Relaxed structures from a DFT study of an O vacancy near the interface of HfO2/SiO2 on Si(110)

They can include metastable forms and reference structures, such as a clean host or a free molecule. Learned potentials proposed many of the starting structures, and made any amorphous part.

A reaction's end (H5Hf34O129Si122, charge +1), relaxed in r2SCAN:
290
Lattice="10.8885 0 0 0 11.549 0 -0.6497 0.8591 35.8661" pbc="T T T"
Si 2.418 5.843 0.165
Si 6.777 3.953 0.35
Si 8.037 5.991 0.275
Si 1.197 7.901 0.316
Si 6.731 7.968 0.263
Si 2.559 9.857 0.252
Si 7.926 10.029 0.343
Si 6.518 0.368 0.529
Si 8.12 2.043 0.529
Si 2.604 2.126 0.474
Si 1.125 3.932 0.537
Si 1.25 0.218 0.576
Si 3.948 5.954 2.082
Si 5.326 7.901 2.186
Si 3.907 9.793 2.229
Si 5.375 4.059 2.28
Si 9.36 5.969 2.272
Si 10.749 7.905 2.288
Si 9.355 9.844 2.277
Si 5.203 0.196 2.41
Si 9.46 2.089 2.429
Si 3.954 2.17 2.382
Si 10.719 4.046 2.45
Si 10.79 0.161 2.477
Si 2.62 5.976 4.121
Si 6.687 4.06 4.234
Si 8.034 5.985 4.211
Si 1.217 7.881 4.216
Si 6.644 7.884 4.162
Si 2.594 9.786 4.213
Si 8.022 9.798 4.222
Si 1.272 0.175 4.339
Si 6.667 0.174 4.252
Si 2.571 2.146 4.278
Si 8.012 2.107 4.272
Si 1.235 4.078 4.311
Si 5.32 4.048 6.15
Si 3.949 5.968 6.103
Si 9.39 5.976 6.141
Si 5.313 7.884 6.099
Si 3.965 9.804 6.144
Si 5.314 0.187 6.165
Si 10.754 0.181 6.212
Si 3.966 2.122 6.166
Si 9.397 2.115 6.195
Si 10.751 4.055 6.226
Si 10.77 7.883 6.16
Si 9.39 9.801 6.161
Si 8.024 5.972 8.048
Si 6.651 7.883 8.026
Si 2.606 2.114 8.085
Si 8.045 2.112 8.133
Si 1.245 4.033 8.143
Si 6.678 4.035 8.08
Si 2.608 5.95 8.072
Si 1.262 7.893 8.072
Si 2.617 9.812 8.092
Si 8.018 9.805 8.091
Si 1.255 11.728 8.104
Si 6.666 11.742 8.09
Si 9.466 5.978 9.901
Si 5.272 7.869 9.93
Si 3.925 2.124 10.031
Si 9.457 2.103 10.048
Si 5.34 4.013 10.02
Si 3.946 5.918 10.036
Si -0.1 7.909 9.983
Si 9.399 9.815 10.015
Si -0.116 11.714 10.003
Si 5.299 11.741 10.007
Si -0.114 4.059 10.08
Si 3.945 9.812 10.062
Si 6.751 7.83 11.719
Si 6.887 4.001 11.821
Si 8.134 5.962 11.779
Si 2.415 2.184 11.87
Si 1.28 7.856 11.893
Si 8.017 9.805 11.942
Si 1.225 11.722 11.92
Si 6.679 11.769 11.9
Si 8.144 2.041 12.001
Si 2.602 5.942 12.011
Si 2.594 9.807 12.043
Si 1.072 4.078 12.142
Si 3.872 2.364 13.608
Si 5.425 4.101 13.559
Si 5.521 7.975 13.644
Si 5.167 0.445 13.667
Si 4.138 6.019 13.82
Si 9.279 5.961 13.805
Si -0.091 7.749 13.76
Si 9.492 9.672 13.801
Si 4.223 9.866 13.786
Si -0.106 11.685 13.845
Si 9.252 1.909 14.13
Si 10.492 3.989 14.159
O 6.644 8.337 14.806
H 5.859 0.791 14.911
H 8.295 6.176 14.903
O 3.288 2.808 15.126
O 5.655 3.949 15.234
O 0.809 7.791 15.19
O 3.547 5.506 15.308
O 8.268 1.506 15.415
O 8.915 9.443 15.414
O 4.127 9.493 15.423
O 0.288 4.247 15.665
Si 4.12 4.047 15.857
Si 7.333 9.252 15.932
Si 0.997 11.532 15.914
O 6.873 10.802 16.039
H 10.098 9.942 16.182
O 2.528 11.222 16.319
O 0.209 10.065 16.47
Si 7.619 0.592 16.615
Si 0.899 8.497 16.61
Si 3.408 9.93 16.773
O 0.523 1.099 16.933
Si -0.138 4.476 17.201
O 2.37 8.733 17.159
O 9.385 5.349 17.347
O 7.145 8.514 17.329
O 4.041 3.932 17.441
O 6.533 1.404 17.517
O 8.796 11.599 17.601
O -0.046 7.921 17.732
O 10.424 3.107 17.987
O 1.035 5.236 18.023
O 4.335 10.144 18.073
Si 0.497 1.871 18.344
O 7.015 5.894 18.602
Si 8.601 5.742 18.687
O 1.943 2.269 18.962
Si 6.495 1.814 19.1
O 8.941 7.322 19.145
Hf 6.808 7.939 19.181
O 7.278 3.186 19.319
Si 10.44 7.959 19.296
Hf 3.639 3.713 19.351
Hf 9.098 11.127 19.499
O -0.102 0.957 19.575
Si 1.216 5.504 19.636
O 4.731 8.005 19.59
Si 4.163 9.582 19.618
O 4.985 2.058 19.736
O 2.801 5.579 19.857
O 7.686 9.624 19.856
O 7.26 0.63 19.951
O 0.531 6.931 20.049
O 10.358 9.429 19.958
O 8.967 4.986 20.073
O 2.671 9.843 20.136
O 0.547 4.301 20.477
O 4.994 4.801 20.476
Hf 6.96 4.561 20.72
O 5.197 10.22 20.677
O 6.654 6.746 20.979
Hf 1.575 1.472 21.069
O 2.967 2.958 21.123
Hf 4.431 6.666 21.394
O 9.007 11.303 21.521
Hf 6.876 10.789 21.594
O 3.135 12.046 21.803
Hf 10.059 4.659 21.917
Hf 4.552 2.115 22.001
O 6.355 3.072 22.043
O 3.037 7.983 21.989
O 0.678 11.214 21.992
O 9.501 7.47 22.067
Hf 9.957 9.451 22.24
Hf 2.446 10.012 22.154
O 8.039 5.048 22.509
O 7.744 9.227 22.568
O 5.63 12.017 22.628
O 9.412 2.887 22.681
O 0.985 2.175 22.823
O 3.382 5.592 22.773
Hf 7.693 7.144 22.803
O 0.49 5.558 22.966
O 0.907 8.794 22.955
O 5.563 7.424 23.074
Hf 10.108 0.897 23.247
Hf 1.746 6.988 23.448
O 3.726 2.912 23.717
Hf 7.539 2.925 23.746
O 3.762 10.024 23.752
O 8.199 0.996 23.885
O 9.744 10.502 23.893
O 5.956 4.7 24.431
Hf 3.991 4.865 24.532
Hf 4.86 8.5 24.625
O 6.268 10.127 24.632
Hf 4.954 11.682 24.588
Hf 1.885 2.307 24.747
O 8.307 6.765 24.737
O 6.014 1.894 24.787
O 3.31 7.124 24.811
O 0.165 1.156 25.012
O 3.114 0.782 25.255
O 2.056 4.293 25.261
O 0.661 6.815 25.345
Hf 8.252 10.542 25.433
O 7.936 3.536 25.635
Hf 7.131 5.461 26.008
O 5.837 7.093 25.988
O 9.711 9.239 26.011
Hf 9.779 7.355 26.115
O 8.85 12.043 26.49
O 3.867 5.428 26.644
O 4.489 9.247 26.603
O 5.265 11.819 26.641
Hf 6.425 2.357 26.739
Hf 1.722 5.687 26.808
O 1.577 2.057 26.884
O 7.354 9.819 27.083
Hf -0.125 12.073 27.058
O 4.382 2.577 27.179
O 8.562 6.151 27.318
Hf 3.237 0.807 27.416
O 6.206 4.295 27.391
O 1.722 10.849 27.377
Hf 4.441 7.344 27.468
O 0.121 4.667 27.563
O 2.431 7.557 27.599
Hf 5.709 10.207 27.932
O -0.131 7.413 27.97
Hf 1.103 9.051 28.264
Hf 4.376 4.185 28.424
O 6.798 1.695 28.529
O -0.446 1.757 28.495
O 2.438 4.565 28.471
O 10.366 10.454 28.473
Hf 1.018 3.051 28.709
O 5.341 8.504 28.945
Hf 9.753 5.68 28.975
O 4.88 6.062 29.033
O 4.283 11.446 29.015
O 2.624 1.844 29.258
O 8.014 11.316 29.625
O 8.24 4.628 29.727
Si 9.47 10.641 29.824
Si 7.296 1.181 29.966
O 0.181 4.358 30.128
O 1.718 8.974 30.074
O 4.669 3.302 30.314
O 9.136 9.174 30.311
Hf 4.096 1.149 30.596
O 8.336 2.199 30.64
O 9.735 6.756 30.636
Hf 5.339 7.214 30.649
O 6.02 0.921 30.916
O -0.509 11.465 30.871
Si 8.163 3.752 31.077
O 7.206 7.513 31.069
Si 8.764 7.901 31.207
O 3.978 8.41 31.372
Si 2.382 8.487 31.489
O 0.413 2.309 31.598
Si 0.046 3.897 31.696
Si 5.179 4.047 31.718
O 4.8 5.591 31.72
O 6.778 3.913 31.883
O 1.796 7.03 31.887
Si -0.234 0.895 32.111
O 9.386 4.092 32.111
O 3.284 11.764 32.114
O 1.109 4.644 32.655
O 9.009 8.346 32.745
O 1.973 9.501 32.67
O 4.425 3.086 32.814
O 9.286 1.129 32.935
Si 2.268 11.021 33.132
O 0.853 11.79 33.096
Si 1.297 6.186 33.162
O -0.169 6.62 33.655
Si 9.595 7.681 34.074
Si 4.368 3.045 34.446
Si 8.98 1.154 34.512
O 2.287 6.399 34.454
O 2.748 10.945 34.693
O 8.159 2.494 34.931
O 2.825 3.054 34.93
O 5.131 4.396 34.949
O 8.435 6.885 34.873
H 5.173 8.804 34.942
O 8.202 11.328 34.905
O 5.053 1.679 35.006
O -0.616 8.829 34.998
O -0.494 1.254 35.249
H -0.477 4.613 35.27

A reaction's end (H5Hf34O129Si122, charge +1), relaxed in r2SCAN:
290
Lattice="10.8885 0 0 0 11.549 0 -0.6497 0.8591 35.8661" pbc="T T T"
Si 2.377 5.83 0.164
Si 6.682 7.944 0.25
Si 2.529 9.843 0.244
Si 6.739 3.937 0.336
Si 8 5.975 0.253
Si 1.163 7.889 0.315
Si 7.873 10.008 0.323
Si 2.559 2.11 0.449
Si 6.469 0.349 0.513
Si 8.076 2.02 0.511
Si 1.08 3.916 0.52
Si 1.209 0.198 0.562
Si 3.899 5.932 2.079
Si 5.277 7.878 2.177
Si 3.86 9.772 2.225
Si 5.328 4.039 2.266
Si 9.312 5.949 2.258
Si 10.7 7.886 2.279
Si 9.303 9.823 2.257
Si 5.151 0.178 2.394
Si 9.41 2.067 2.414
Si 3.901 2.152 2.365
Si 10.669 4.024 2.433
Si 10.74 0.14 2.459
Si 2.561 5.952 4.111
Si 6.609 0.153 4.237
Si 6.631 4.038 4.222
Si 7.979 5.962 4.197
Si 1.159 7.858 4.209
Si 6.588 7.859 4.154
Si 2.538 9.761 4.201
Si 7.964 9.775 4.199
Si 1.217 0.152 4.32
Si 2.513 2.125 4.264
Si 7.955 2.084 4.253
Si 1.175 4.056 4.3
Si 5.249 0.164 6.147
Si 5.255 4.025 6.134
Si 3.883 5.942 6.093
Si 9.321 5.954 6.135
Si 5.25 7.856 6.092
Si 10.707 7.856 6.149
Si 3.905 9.777 6.131
Si 9.325 9.774 6.138
Si 10.686 0.156 6.181
Si 3.901 2.1 6.158
Si 9.331 2.092 6.178
Si 10.682 4.032 6.211
Si 7.948 5.948 8.044
Si 6.569 7.855 8.031
Si 2.534 2.093 8.078
Si 7.967 2.089 8.109
Si 1.168 4.01 8.131
Si 6.601 4.011 8.068
Si 2.539 5.918 8.062
Si 1.194 7.865 8.063
Si 2.551 9.782 8.072
Si 7.942 9.773 8.059
Si 1.193 11.7 8.062
Si 6.593 11.715 8.073
Si 9.377 5.962 9.906
Si 5.176 7.838 9.938
Si 10.676 11.685 9.927
Si 3.842 2.096 10.036
Si 9.383 2.084 10.017
Si 5.272 3.978 10.015
Si 3.863 5.882 10.034
Si -0.17 7.878 9.972
Si 9.316 9.775 9.977
Si 5.22 11.717 9.986
Si 10.692 4.04 10.069
Si 3.855 9.794 10.054
Si 6.827 3.972 11.818
Si 8.051 5.947 11.797
Si 6.612 7.79 11.763
Si 2.341 2.159 11.897
Si 1.196 7.828 11.891
Si 7.91 9.742 11.878
Si 1.108 11.711 11.865
Si 6.612 11.725 11.868
Si 8.091 1.984 11.982
Si 2.518 5.907 12.009
Si 2.481 9.792 12.024
Si 0.989 4.047 12.127
Si 10.351 11.612 13.486
Si 5.116 0.413 13.633
Si 3.825 2.336 13.631
Si 5.365 4.085 13.551
Si 5.35 7.974 13.693
Si 9.21 5.945 13.823
Si 4.039 5.984 13.827
Si -0.13 7.715 13.788
Si 9.331 9.55 13.771
Si 4.071 9.893 13.786
Si 9.161 1.915 14.189
Si 10.435 3.979 14.154
H 1.764 0.757 14.754
H 5.829 0.675 14.883
H 8.225 6.16 14.919
O 6.351 8.325 14.943
O 3.292 2.768 15.166
O 5.635 3.947 15.214
O 0.733 7.799 15.212
O 3.495 5.452 15.318
O 8.728 9.308 15.28
O 8.167 1.513 15.436
O 3.852 9.688 15.415
O 0.269 4.213 15.632
O 0.707 10.346 15.809
Si 4.117 4.021 15.886
Si 7.244 9.216 15.951
O 6.836 10.783 16.106
Si 1.494 11.754 16.088
Si 0.874 8.842 16.436
Si 7.58 0.577 16.665
O 0.568 1.178 16.939
Si 3.442 9.942 16.943
O 2.806 11.437 16.975
Si -0.074 4.515 17.182
O 2.302 8.801 17.2
O 9.487 5.438 17.35
O 7.159 8.48 17.355
O 4.078 3.91 17.466
O 6.484 1.391 17.552
O -0.238 8.595 17.569
O 8.792 11.669 17.63
O 1.16 5.267 17.91
O 10.459 3.18 18.014
O 4.536 9.891 18.123
Si 0.512 1.926 18.366
O 7.1 5.921 18.611
Si 8.69 5.804 18.696
O 1.949 2.329 19.007
Si 6.494 1.818 19.13
O 9.045 7.385 19.107
Si 10.481 8.183 19.115
Hf 6.867 7.948 19.209
O 7.307 3.179 19.316
Hf 3.645 3.756 19.388
Si 1.318 5.69 19.498
Hf 9.11 11.183 19.517
O -0.084 1.002 19.589
O 0.714 7.189 19.678
O 4.797 7.913 19.688
Si 4.244 9.484 19.692
O 4.995 2.082 19.772
O 2.894 5.661 19.799
O 7.72 9.653 19.866
O 7.25 0.635 19.992
O 10.368 9.52 20.015
O 9.005 5.02 20.074
O 2.749 9.821 20.142
O 0.592 4.602 20.427
O 5.041 4.793 20.52
Hf 7.025 4.561 20.716
O 5.251 10.129 20.775
O 6.74 6.729 21.003
Hf 1.639 1.445 21.071
O 2.99 2.979 21.152
Hf 4.518 6.654 21.441
O 9.041 11.33 21.546
Hf 6.929 10.779 21.639
O 3.208 12.041 21.791
Hf 10.129 4.744 21.917
Hf 4.607 2.134 21.996
O 6.418 3.074 22.049
O 3.11 7.979 22.026
O 0.745 11.205 21.986
O 9.597 7.407 22.067
Hf 10.023 9.434 22.227
Hf 2.514 10.006 22.162
O 8.096 5.039 22.529
O 7.849 9.198 22.564
O 5.678 12.038 22.629
O 9.491 2.921 22.651
O 1.047 2.16 22.817
O 3.43 5.59 22.811
Hf 7.773 7.129 22.814
O 0.568 5.551 23.026
O 0.967 8.789 22.958
O 5.646 7.424 23.098
Hf 10.158 0.907 23.227
Hf 1.816 6.993 23.482
O 3.778 2.91 23.731
Hf 7.62 2.954 23.736
O 3.818 10.036 23.766
O 8.265 1.027 23.887
O 9.803 10.508 23.88
O 6.011 4.711 24.437
Hf 4.045 4.846 24.551
Hf 4.923 8.512 24.63
O 6.339 10.15 24.59
Hf 5.009 11.704 24.586
Hf 1.928 2.308 24.748
O 6.076 1.908 24.786
O 8.373 6.765 24.755
O 3.375 7.146 24.843
O 0.207 1.162 25.009
O 3.162 0.785 25.258
O 2.103 4.289 25.282
O 0.716 6.83 25.377
Hf 8.317 10.548 25.417
O 7.995 3.547 25.641
Hf 7.184 5.468 26.016
O 5.895 7.1 26
O 9.784 9.255 26.017
Hf 9.831 7.369 26.135
O 8.888 12.047 26.492
O 4.553 9.26 26.601
O 5.322 11.821 26.638
Hf 6.484 2.361 26.733
O 3.915 5.43 26.654
Hf 1.77 5.686 26.822
O 1.62 2.054 26.886
O 7.401 9.802 27.053
Hf -0.082 12.074 27.052
O 4.428 2.576 27.175
O 8.606 6.16 27.335
Hf 3.283 0.805 27.413
O 6.255 4.294 27.392
O 1.761 10.851 27.38
Hf 4.486 7.355 27.463
O 0.162 4.671 27.574
O 2.475 7.563 27.613
Hf 5.776 10.214 27.931
O -0.093 7.416 27.995
Hf 1.141 9.054 28.267
Hf 4.424 4.185 28.416
O 6.822 1.692 28.533
O -0.407 1.754 28.493
O 2.483 4.559 28.481
O -0.49 10.456 28.474
Hf 1.058 3.048 28.705
O 5.38 8.514 28.948
Hf 9.787 5.674 28.983
O 4.923 6.067 29.027
O 4.324 11.444 29.013
O 2.653 1.832 29.262
O 8.027 11.305 29.615
O 8.266 4.626 29.733
Si 9.489 10.632 29.814
Si 7.316 1.174 29.967
O 0.206 4.335 30.138
O 1.737 8.979 30.084
O 4.698 3.291 30.306
O 9.151 9.163 30.293
Hf 4.117 1.138 30.595
O 8.358 2.191 30.64
O 9.764 6.748 30.649
Hf 5.36 7.212 30.643
O 6.043 0.914 30.924
O -0.503 11.455 30.873
Si 8.179 3.744 31.078
O 7.228 7.498 31.064
Si 8.783 7.894 31.197
O 3.991 8.396 31.378
Si 2.397 8.481 31.494
O 0.419 2.293 31.633
Si 0.056 3.881 31.705
Si 5.194 4.039 31.709
O 4.82 5.584 31.712
O 6.792 3.897 31.887
O 1.798 7.027 31.894
Si -0.238 0.877 32.119
O 9.397 4.083 32.119
O 3.283 11.765 32.12
O 1.109 4.64 32.669
O 9.012 8.35 32.736
O 1.991 9.49 32.681
O 4.418 3.081 32.799
O 9.269 1.098 32.927
Si 2.269 11.015 33.134
O 0.842 11.765 33.11
Si 1.288 6.184 33.163
O -0.179 6.619 33.662
Si 9.575 7.675 34.067
Si 4.332 3.033 34.426
Si 8.936 1.127 34.495
O 2.271 6.395 34.464
O 2.738 10.938 34.702
O 8.115 2.468 34.915
O 2.787 3.039 34.91
O 5.088 4.384 34.943
O 8.405 6.879 34.857
H 5.118 8.777 34.934
O 8.147 11.305 34.885
O 5.011 1.665 34.992
O 10.235 8.823 35.004
O -0.546 1.223 35.25
H -0.527 4.602 35.257

A reaction's end (H5Hf34O129Si122, charge +1), relaxed in r2SCAN:
290
Lattice="10.8885 0 0 0 11.549 0 -0.6497 0.8591 35.8661" pbc="T T T"
Si 2.409 5.833 0.163
Si 2.553 9.844 0.249
Si 6.769 3.938 0.345
Si 8.029 5.976 0.269
Si 1.189 7.889 0.316
Si 6.72 7.951 0.26
Si 7.913 10.013 0.333
Si 6.505 0.353 0.517
Si 8.109 2.026 0.522
Si 2.592 2.112 0.465
Si 1.116 3.919 0.529
Si 1.24 0.202 0.572
Si 3.937 5.937 2.079
Si 5.316 7.882 2.185
Si 3.897 9.775 2.225
Si 5.364 4.041 2.274
Si 9.348 5.952 2.268
Si 10.736 7.889 2.285
Si 9.343 9.827 2.268
Si 5.191 0.18 2.398
Si 9.449 2.072 2.421
Si 3.94 2.153 2.376
Si 10.708 4.029 2.442
Si 10.779 0.144 2.472
Si 2.607 5.957 4.115
Si 6.654 0.156 4.238
Si 6.674 4.04 4.229
Si 8.021 5.965 4.208
Si 1.203 7.862 4.212
Si 6.632 7.865 4.162
Si 2.58 9.765 4.206
Si 8.01 9.78 4.213
Si 1.259 0.156 4.335
Si 2.556 2.127 4.275
Si 8 2.088 4.263
Si 1.221 4.059 4.306
Si 5.297 0.166 6.148
Si 5.304 4.027 6.143
Si 3.935 5.947 6.096
Si 9.374 5.955 6.141
Si 5.3 7.862 6.102
Si 3.951 9.782 6.135
Si 10.74 0.16 6.208
Si 3.95 2.101 6.166
Si 9.383 2.095 6.186
Si 10.737 4.035 6.221
Si 10.755 7.862 6.155
Si 9.375 9.78 6.153
Si 8.006 5.948 8.05
Si 6.632 7.859 8.035
Si 2.589 2.093 8.089
Si 8.025 2.091 8.118
Si 1.23 4.014 8.139
Si 6.658 4.013 8.073
Si 2.596 5.928 8.064
Si 1.247 7.867 8.067
Si 2.601 9.788 8.079
Si 8.001 9.779 8.081
Si 1.238 11.705 8.101
Si 6.651 11.718 8.067
Si 9.438 5.953 9.91
Si 3.909 2.102 10.04
Si 9.439 2.084 10.028
Si 5.323 3.994 10.017
Si 3.926 5.895 10.031
Si 5.259 7.844 9.951
Si -0.117 7.876 9.976
Si 3.93 9.791 10.044
Si 9.38 9.777 10.003
Si -0.148 11.688 9.99
Si 5.287 11.719 9.981
Si -0.134 4.034 10.073
Si 6.873 3.982 11.816
Si 8.121 5.95 11.806
Si 6.714 7.805 11.77
Si 6.719 11.729 11.832
Si 2.392 2.153 11.889
Si 1.253 7.825 11.893
Si 8.028 9.76 11.944
Si 1.178 11.704 11.913
Si 8.137 2.029 11.983
Si 2.564 5.902 11.995
Si 2.541 9.789 11.993
Si 1.038 4.045 12.144
Si 5.2 0.365 13.565
Si 3.894 2.265 13.599
Si 5.41 4.042 13.556
Si 5.421 7.905 13.679
Si 4.171 9.839 13.698
Si 4.072 5.916 13.816
Si 9.287 5.981 13.828
Si -0.072 7.774 13.794
Si -0.163 11.677 13.834
Si 9.456 9.647 13.851
Si 9.212 1.91 14.128
Si 10.46 3.986 14.173
H 5.852 0.633 14.85
H 8.287 6.192 14.912
O 6.42 8.296 14.923
O 3.387 2.563 15.208
O 5.661 3.886 15.228
O 0.844 7.865 15.201
O 3.469 5.316 15.274
O 8.778 9.311 15.328
O 8.214 1.497 15.397
O 4.024 9.659 15.365
O 0.278 4.22 15.675
Si 4.136 3.918 15.867
Si 7.271 9.218 15.934
Si 0.879 11.578 15.922
O 6.853 10.786 16.088
H 3.116 0.734 16.274
O 2.613 11.449 16.424
O 0.372 10.178 16.512
Si 7.603 0.588 16.625
Si 0.888 8.645 16.599
Si 3.461 9.957 16.801
O 0.558 1.236 16.893
Si -0.134 4.499 17.208
O 2.401 8.812 17.159
O 9.397 5.384 17.341
O 4.061 3.845 17.45
O 7.112 8.511 17.356
O 6.503 1.403 17.52
O 8.8 11.67 17.613
O 0.001 7.98 17.727
O 10.411 3.155 18.036
O 1.052 5.252 18.016
O 4.392 10.19 18.081
Si 0.494 1.918 18.356
O 7.035 5.905 18.624
Si 8.625 5.77 18.69
O 1.953 2.29 18.965
Si 6.499 1.823 19.105
O 8.969 7.348 19.137
Hf 6.834 7.957 19.201
O 7.281 3.199 19.311
Si 10.471 7.994 19.274
Hf 3.648 3.735 19.373
Hf 9.113 11.139 19.485
O -0.082 0.967 19.564
Si 1.232 5.534 19.627
O 4.75 8.029 19.592
Si 4.198 9.604 19.634
O 4.992 2.065 19.752
O 2.82 5.605 19.845
O 7.709 9.646 19.864
O 7.274 0.647 19.957
O 0.549 6.958 20.04
O 10.376 9.449 19.971
O 8.988 5.005 20.072
O 2.704 9.877 20.129
O 0.572 4.333 20.479
O 5.008 4.819 20.481
Hf 6.98 4.578 20.713
O 5.229 10.238 20.692
O 6.665 6.756 20.993
Hf 1.591 1.478 21.071
O 2.98 2.972 21.129
Hf 4.449 6.684 21.4
O 9.032 11.322 21.515
Hf 6.909 10.817 21.608
O 3.154 12.06 21.806
Hf 10.078 4.68 21.917
Hf 4.571 2.128 22.005
O 6.371 3.088 22.041
O 3.051 8.001 21.983
O 0.699 11.228 21.99
O 9.517 7.477 22.078
Hf 9.973 9.461 22.235
Hf 2.463 10.027 22.155
O 8.054 5.061 22.508
O 7.767 9.241 22.572
O 5.642 12.033 22.634
O 9.429 2.906 22.683
O 0.999 2.186 22.82
O 3.397 5.61 22.773
Hf 7.708 7.154 22.81
O 0.508 5.572 22.973
O 0.923 8.81 22.956
O 5.577 7.443 23.08
Hf 10.119 0.91 23.241
Hf 1.759 7.005 23.45
O 3.738 2.927 23.719
Hf 7.554 2.941 23.744
O 3.772 10.038 23.755
O 8.204 1.007 23.863
O 9.76 10.517 23.889
O 5.966 4.714 24.431
Hf 4.001 4.877 24.533
Hf 4.872 8.514 24.63
O 6.28 10.14 24.628
Hf 4.965 11.696 24.591
Hf 1.895 2.319 24.747
O 8.317 6.77 24.743
O 6.027 1.906 24.788
O 3.321 7.139 24.812
O 0.173 1.172 25.01
O 3.124 0.794 25.255
O 2.066 4.304 25.263
O 0.672 6.826 25.347
Hf 8.264 10.547 25.427
O 7.946 3.547 25.636
Hf 7.139 5.47 26.012
O 5.846 7.105 25.991
O 9.721 9.244 26.006
Hf 9.79 7.361 26.118
O 8.858 12.053 26.479
O 3.877 5.439 26.645
O 4.501 9.26 26.607
O 5.275 11.828 26.642
Hf 6.436 2.365 26.741
Hf 1.731 5.696 26.81
O 1.587 2.066 26.884
O 7.364 9.827 27.079
Hf -0.118 12.083 27.053
O 4.392 2.583 27.181
O 8.569 6.159 27.322
Hf 3.245 0.814 27.417
O 6.215 4.301 27.393
O 1.728 10.858 27.376
Hf 4.45 7.357 27.47
O 0.128 4.676 27.562
O 2.44 7.568 27.599
Hf 5.723 10.218 27.936
O -0.122 7.419 27.973
Hf 1.109 9.059 28.263
Hf 4.384 4.194 28.422
O 6.808 1.693 28.528
O -0.441 1.765 28.489
O 2.445 4.572 28.471
O 10.369 10.462 28.467
Hf 1.025 3.057 28.706
O 5.35 8.514 28.947
Hf 9.758 5.683 28.977
O 4.887 6.072 29.033
O 4.289 11.454 29.016
O 2.627 1.849 29.26
O 8.015 11.314 29.63
O 8.245 4.63 29.728
Si 9.477 10.644 29.821
Si 7.301 1.182 29.967
O 0.185 4.358 30.128
O 1.722 8.979 30.073
O 4.676 3.308 30.31
O 9.153 9.175 30.31
Hf 4.098 1.155 30.598
O 8.341 2.2 30.64
O 9.74 6.757 30.639
Hf 5.343 7.22 30.649
O 6.023 0.927 30.916
O -0.501 11.47 30.865
Si 8.167 3.753 31.078
O 7.212 7.52 31.061
Si 8.77 7.904 31.205
O 3.979 8.412 31.373
Si 2.384 8.489 31.488
O 0.414 2.309 31.603
Si 0.048 3.897 31.697
Si 5.182 4.049 31.716
O 4.807 5.595 31.72
O 6.781 3.912 31.884
O 1.797 7.031 31.885
Si -0.232 0.894 32.11
O 9.389 4.093 32.113
O 3.285 11.765 32.115
O 1.112 4.644 32.654
O 9.006 8.344 32.745
O 1.972 9.502 32.668
O 4.421 3.084 32.805
O 9.284 1.118 32.93
Si 2.269 11.021 33.132
O 0.853 11.79 33.097
Si 1.297 6.186 33.159
O -0.171 6.618 33.652
Si 9.589 7.675 34.073
Si 4.36 3.034 34.437
Si 8.968 1.137 34.505
O 2.285 6.396 34.453
O 2.745 10.938 34.693
O 8.149 2.479 34.924
O 2.817 3.041 34.923
O 5.122 4.385 34.944
O 8.43 6.874 34.869
H 5.158 8.783 34.941
O 8.185 11.312 34.891
O 5.046 1.667 34.992
O -0.626 8.822 35
O -0.51 1.23 35.25
H -0.487 4.603 35.262
